Task: estimate the r²SCAN-D4//ωB97X-D3(BJ) result for the gas-phase dissociative ionization e⁻ + NbCl5(OMe2) → NbCl5 + Me2O⁺ + 2 e⁻ (remark: not checked against measurements).
Answer: thermochemical onset at 0 K 10.18 eV

Task: estimate the HISS result for an N vacancy near the interface of SiO2 on Si3N4 (model 2) (at a depth of 0.4 Å in amorphous SiO2 from interface 2, 3-fold coordinated by Si) (remark: one site in one model; includes a wider rearrangement of the stack; the defect moves or rebonds away from this site; the same calculation in HSE06 missed its lab check).
Answer: defect effective U parameter centered on charge state 0 -0.80 eV

Q: What does HSE06 on r²SCAN geometries give for a Ga atom (bonded to 4 O; to 5 O without the defect; 2.51 Å from the defect) at an O vacancy holding one H (charge +1; as H on metal; the missing O was bonded to 2 In, 1 Ga and 1 Zn; nearest metals Zn at 2.0 Å, In at 2.2 Å, In at 2.3 Å, Ga at 2.5 Å and In at 3.3 Å) in amorphous In-Ga-Zn oxide (In:Ga:Zn = 1:2:1) (remark: such values missed their lab check; a learned potential made the glass)?
A: The ⁷¹Ga QCC (C_Q) is 13.2 MHz.

Q: What does LAK on r²SCAN geometries give for an O atom (neighbours Ga at 1.88 Å (which has 4 O), In at 2.06 Å (5 O), In at 2.30 Å (6 O); 2.24 Å from the defect) at an O vacancy (charge +2; the missing O was bonded to 2 In and 1 Ga; nearest metals Ga at 2.0 Å, In at 2.2 Å, In at 2.5 Å, Ga at 3.3 Å and Zn at 3.6 Å) in amorphous In-Ga-Zn-O (In:Ga:Zn = 2:1:2) (remark: such values missed their lab check; a learned potential made the glass; includes a lasting rearrangement of the glass)?
A: The ¹⁷O C_Q is 2.51 MHz and the electric-field-gradient (EFG) asymmetry η is 0.13.

Task: estimate the r²SCAN+rVV10 result for a (100) superlattice of rutile TiO2 and HfO2 (7 and 1 cation planes in turn, stress-free, space group P2/m) (remark: not checked against measurements; the rutile cell can't hold a distortion that may lower it).
Answer: average distance from Ti to its bonded neighbors 1.960 Å, shortest Ti–X bond (X = any bonded atom) 1.950 Å, effective CN of Ti atoms 6, maximum Ti displacement from the ideal position 0.12 Å, average distance from Hf to its bonded neighbors 2.054 Å and shortest Hf–X bond (X = any bonded atom) 2.038 Å

Q: What does r²SCAN+rVV10 give for a surface Si atom (bonded to 3 N, and to Cl of the adsorbate; 0.5 Å above the adsorbate-free surface's top heavy atom; one of 2 alike) beside reacted AlCl3 (split into AlCl (on N) and 2 × Cl (on Si)) on pristine β-Si3N4(10-10) (at a coverage of 0.76/nm²) (remark: other products may be lower)?
A: The shortest Si–N bond length is 1.71 Å, the longest Si–N bond length is 1.78 Å and the substrate–adsorbate bond distance d(Si–Cl) is 2.03 Å.

Task: estimate the PBEsol on HSE06 geometries result for the Rh_Ga defect in GaN (charge +1, spin 1/2, about C1 symmetry, nucleus: Ga with 4 N at 1.93 to 1.97 Å, 3.19 Å from the atom with the most spin).
Answer: ⁶⁹Ga quadrupole coupling constant 11.2 MHz and spin-up minus spin-down electron count in the atom's Voronoi cell 0.001 electrons

Q: What does PBEsol ΔSCF on r²SCAN geometries give for a Zr atom (bonded to 6 O at 2.02 to 2.27 Å and 1 Cl at 2.57 Å; bonded to the added Cl; 3.5 Å into the monoclinic ZrO2(010) from the electrode's outer plane) at interstitial Cl (2.3 Å into the monoclinic ZrO2(010) from the electrode's outer plane) in a stack of monoclinic ZrO2(010) between TiN(001) electrodes with 5.5 more O per nm² (remark: atoms' shifts narrowly missed their lab check; one small model of the interface; without the defect, a final state screened by an electron from the metal, up to 1 eV under the poorly screened one; a final state screened by an electron from the metal, up to 1 eV under the poorly screened one)?
A: The Zr 3d BE shift vs. the same atom without the defect is 0.02 eV, the Zr 3d core-level shift in the initial-state approximation, with respect to the same atom in the absence of the defect is 0.11 eV and the screening part of the defect-induced Zr 3d core-level shift (same atom, with vs. without the defect) is -0.09 eV.

Task: estimate the r²SCAN+rVV10 result for cation-codoped polar orthorhombic ZrO2 containing Ga (3.12% of cation sites) and V (3.12% of cation sites) (zero stress, one Zr30GaVO64 special quasirandom structure (SQS)).
Answer: average effective coordination number of O 3.2 and mean bond length at O sites 2.117 Å

Task: estimate the transition-state theory on rev-vdW-DF2//r²SCAN+rVV10 result for the etch step (*Ge)(*Si)(*SiH)GeF + HF(g) + H2O(g) → (*Ge)(*SiH)GeF2 + *SiH + H2O(g) (HF breaking the Ge-Si back bond, with H2O as the proton's relay) on Si0.5Ge0.5(100)-(2×1), with one H on each dimer atom (at the Ge that starts bonded to F at 1.77, Si at 2.40, Si at 2.47 and Ge at 2.44 Å, whose 2.40 Å bond breaks, 1.22 nm² cell) (remark: r2SCAN+rVV10 missed its lab check on barriers; one random arrangement of the alloy).
Answer: log10 of the rate constant in s⁻¹ for reaction from the adsorbed state at 25 °C -15.1, log10 of the rate constant in s⁻¹ for reaction from the adsorbed state at 250 °C -3.8 and log10 of the rate constant in s⁻¹ for reaction from the adsorbed state at 600 °C 2.3

Task: estimate the r²SCAN+rVV10 result for the etch step (*O)2SiF2 + H2O(g) → (*O)SiF2(OH) + *OH (H2O breaking the Si-O back bond; once the site has reacted with 1 HF) on amorphous SiO2 surface with 4.1 fluorine atoms per square nanometer (reacting Si: initial d(Si-F) = 1.56, 1.57 Å, d(Si-O) = 1.60, 1.60 Å, 1.60 Å bond broken, 1.45 nm² supercell) (remark: one patch of a glass that a learned potential made; one site of one small amorphous model; the surface is metastable, as it has a lower form).
Answer: ΔE_ZPE, adsorbed reactant to TS -0.09 eV, ΔE_ZPE of the transition state vs. separated reactants 0.00 eV, zero-point energy correction to the adsorption energy prior to reaction 0.09 eV and zero-point vibrational energy (ZPVE) contribution to the reaction energy from isolated reactants to product 0.09 eV

Task: estimate the r²SCAN-D4/SMD//B3LYP-D4 result for NH3-mediated Si–N bond cleavage in the Si(NH2)2(OH)-NHSiH3 cluster model of SiN_x in water (3 additional explicit water molecules, 1 M etchant, associative mechanism) (remark: this method missed its lab check; another of the molecules may react from a side branch more easily; ωB97M-V's Si-N barriers are far below those from measured etch rates).
Answer: common logarithm of the transition-state theory (TST) rate per bond per second in 1 molar etchant at 25 °C -0.8

Task: estimate the harmonic transition-state theory on r²SCAN+rVV10//rev-vdW-DF2 result for the reaction CCHCH2CHCCHCHC* → CCHCHCHCCHCHC* + H* on Pt(111) (remark: the same calculation in rev-vdW-DF2 missed its lab check on barriers).
Answer: log10 of the forward rate constant in s⁻¹ at 200 °C 2.9, log10 of the forward rate constant in s⁻¹ at 300 °C 4.7, log10 of the forward rate constant in s⁻¹ at 400 °C 6.0 and log10(k_rev/s⁻¹) at 300 °C, per site at unit coverages 3.7

Task: estimate the PBEsol on HSE06 geometries result for the Mn_i defect in Ge (at the measured lattice, charge +1, spin 2, about C3v symmetry, nucleus: Mn with 10 Ge at 2.46 to 2.89 Å, part of the defect and with the most spin) (remark: transition-metal guests' couplings missed their lab check; the orbital term is left out, and may be large).
Answer: isotropic ⁵⁵Mn HFC a_iso -83.2 MHz and ⁵⁵Mn anisotropic hyperfine coupling b (A∥ = a + 2b) -11.8 MHz

Task: estimate the RPBE result for Mg at the Σ11 (113)[1-10] symmetric tilt grain boundary in bcc Mo (one solute atom per 0.99 nm²) (remark: only its sign in r2SCAN was checked against measurements).
Answer: Rice-Wang change in cleavage work per impurity atom (negative when embrittling), impurity left in place on cleavage -0.45 eV

Q: What does PBEsol + Kubo-Greenwood give for randomly placed W atoms on Al sites in RuAl (Pm-3m) (11.8 per 100 lattice sites, or 24% of the Al sites, atoms at rest, averaged over directions)?
A: The ρ0 is 122 μΩ cm and the residual resistivity per unit defect concentration is 10 μΩ cm per % of sites.

Task: estimate the DFT (r2SCAN) result for W on C's site at the 90° Shockley partial in C (Fd-3m) (Burgers vector 1/6⟨112⟩, line along ⟨110⟩, glide plane (111), core structure: glide set, with the double-period reconstruction, one defect per 10.1 Å of line) (remark: not checked against measurements).
Answer: (+1/0) transition level above the bulk valence band maximum for the defect at the dislocation core 0.46 eV, (0/-1) transition level above the bulk valence band maximum for the defect at the dislocation core 3.28 eV, (-1/-2) transition level above the bulk valence band maximum for the defect at the dislocation core 3.43 eV, charge transition level ε(+1/0) in the bulk, relative to the VBM 0.77 eV and charge transition level ε(0/-1) in the bulk, relative to the VBM 3.72 eV

Q: What does TASK on r²SCAN geometries give for the P6₃mc phase of InN with 1.39% of its indium atoms replaced by carbon (4.5×10²⁰ cm⁻³) (periodic array of neutral dopants, undoped r2SCAN lattice, site symmetry m, no SOC) (remark: not checked against measurements)?
A: The rms electron–defect scattering matrix element of the dopant multiplied by supercell volume Ω, for q = 0.37 Å⁻¹ at 0.90 eV from the conduction band edge is 5 eV Å³.

Task: estimate the ωB97M-V/C-PCM//B3LYP-D4 result for the aqueous cleavage of the Ge-O bond of GeH(GeH3)2-OH (a cluster model of germanium) by F⁻ (3 further explicit waters, etchant at 1 mol/L, associative path) (remark: this method missed its lab check).
Answer: Gibbs energy of the addition intermediate at 25 °C measured from the isolated reactants 35.8 kJ/mol, relative Gibbs energy of TS2 at 25 °C (Ge-O cleavage and 2 H transfers, separated reactants set to zero) 80.7 kJ/mol and relative Gibbs energy of the post-reaction complex (25 °C, separated reactants as zero) 75.5 kJ/mol

Task: estimate the DFT (r2SCAN) result for Sn_i migration in TaN (P-62m, No. 189).
Answer: q_Bader(Sn) at the transition state 0.04 e, transition-state tin magnetic moment 0 μB, relaxation volume at the saddle point 24.4 Å³, shortest Sn-N interatomic distance at the saddle point 2.20 Å and shortest Sn-Ta interatomic distance at the saddle point 2.42 Å

Q: What does hybrid DFT (HSE06) give for Ni adatom, Se side, on free-standing monolayer Janus 2H-WSSe?
A: The stable defect charge q (EF = midgap) is 0.00 e, the upper end of the range of stable charges is 1 e and the most negative stable charge state is 0.00 e.

Q: What does DFT (r2SCAN) give for CdTe (F-43m) (in biaxial tension in (111), equal strains in the plane, free along its normal)?
A: The stored elastic energy when biaxially strained by 0.8% is 1.0 meV atom⁻¹, the stored elastic energy when biaxially strained by 2% is 6.2 meV atom⁻¹, the stored elastic energy when biaxially strained by 4% is 23.9 meV atom⁻¹, the stored elastic energy when biaxially strained by 6% is 52.0 meV atom⁻¹, the stored elastic energy when biaxially strained by 8% is 89.1 meV atom⁻¹ and the stored elastic energy when biaxially strained by 10% is 133.5 meV atom⁻¹.

Q: What does PBEsol on r²SCAN geometries give for Ti interstitial in a-HfAl2O5 (q = +4, mean over supercells) (remark: not checked against measurements; a learned potential made the glass; a lower path may be missing)?
A: The ΔE‡ for 10 Å migration from the lowest-energy site is 4.58 eV.

Q: What does RPBE//rev-vdW-DF2 give for the conversion of adsorbed CH3CH2I to adsorbed C2H5 plus adsorbed iodine on Ir(111) covered beforehand by 1.9 hfac per nm² (1.61 nm² cell, hfac: hexafluoroacetylacetonate) (remark: the clean surface's cell may differ in width; further bonds break past the saddle)?
A: The ΔEa,app (covered − clean), with gas-phase reference states is 0.61 eV.

Task: estimate the hybrid DFT (HSE06) result for the Pt_Al defect in α-Al2O3 (N↑ − N↓ equivalent to 1 μB at q = +2 and 0 μB at q = +1).
Answer: double donor level (2+/1+) above Ev 0.10 eV and double donor level (2+/1+) below Ec 8.01 eV

Task: estimate the DFT (r2SCAN) result for the Cr_Nb defect in NbN (P-6m2, No. 187).
Answer: partial charge on chromium from Bader analysis 1.08 e, Cr magnetic moment 0.57 μB, V_rel -5.0 Å³, shortest Cr-N interatomic distance 2.19 Å and shortest Cr-Nb interatomic distance 2.84 Å

Q: What does ωB97M-V/C-PCM//B3LYP-D4 give for the reaction of H3PO4 with Si(OSiH3)(OH)2–OSiH3 (model compound for SiO2) that cleaves the Si–O linkage in aqueous solution (etchant 1 mol dm⁻³, 1 additional explicit solvent water, associative mechanism) (remark: this method missed its lab check)?
A: The Δ‡G at 25 °C (greatest increase from the reactants or any preceding local minimum) is 82.6 kJ/mol and the common logarithm of the transition-state theory (TST) rate per bond per second in 1 molar etchant at 25 °C is -1.7.

Q: What does RPBE//rev-vdW-DF2 give for the reaction Pt(CH3)3(Cp)* → Pt(cyclo[CCHCHCHCH])(CH3)3* + H* on Si-terminated PtSi(011) (axes b < a < c) precovered with 2.5 H per nm² (surface cell area 1.58 nm²) (remark: any barrier to entering the layer is left out)?
A: The saddle-point energy with respect to the gaseous reactant is 1.06 eV.

Task: estimate the hybrid DFT (HSE06) result for H_i near HfO2/Ga-terminated GaAs(001) (2.5 Å into the GaAs from interface 2, the lower cation-terminated (001) face of GaAs against HfO2, bonded to 1 As at charge +1, bonded to 1 Ga at charge -1) (remark: one site in one model; a metastable level; this method missed its lab check; includes rebonding).
Answer: optical (vertical) defect level for charge 0 → -1, referenced to the valence band edge of GaAs 1.81 eV, Franck-Condon relaxation energy in charge state -1 after the vertical transition from 0 1.56 eV and mass-weighted displacement ΔQ between charge states 0 and -1 12.5 amu^½ Å

Task: estimate the r²SCAN-D4/SMD//B3LYP-D4 result for water-induced splitting of the B(OH)2-OSi(OH)3 cluster (borosilicate glass model) at its B-O linkage in aqueous medium (associative pathway in pure water, 4 extra explicit H2O) (remark: this method missed its lab check; in ωB97M-V/SMD it lies below a neighboring minimum, so is no barrier from that side).
Answer: ΔG(separated reactants → TS2) at 25 °C (H transfer) 24.9 kJ/mol

Q: What does r²SCAN molecular dynamics give for the recoil ejection of HfF from the surface of amorphous HfO2 initially with 6.7 OH per nm², after 5.0 per nm² of the OH were replaced with F (simulated at 0 K in a 1.19 nm² cell, one trajectory: HfF (3 Hf-O and 2 Hf-F bonds to the surface, Hf 1.91 Å below the highest atom) kicked as a whole along the outward normal with 17.33 eV, the departing fragment being the kicked atoms plus any ligands held on them, less any that have broken away) (remark: a learned potential made the glass)?
A: The m_sph of the departing fragment at t = 170.8 fs is 0.00 μB and the m_sph of the departing fragment at t = 218.8 fs is 0.01 μB.

Q: What does r²SCAN on r²SCAN+rVV10 geometries give for the reaction Mg-O + H2 → Mg-H + H-O of one molecule with one Mg-O bond in amorphous MgSiO3 network (reaction at one typical 2.21 Å bond, where the attacked Mg has 5 O ligands and the departing O binds 2 Si and 1 Mg at 90° and 120° to that bond) (remark: barely checked against measurements; a learned potential made the glass; other bonds change too; probably about 0.2 eV too low, to judge by coupled cluster on molecules; the search is unsure in glasses with a metal; the highest of 2 saddles)?
A: The energy of the activated complex relative to the free gas and the bare glass is 2.73 eV and the E_act with respect to the molecule's most favorable state next to the bond is 2.68 eV.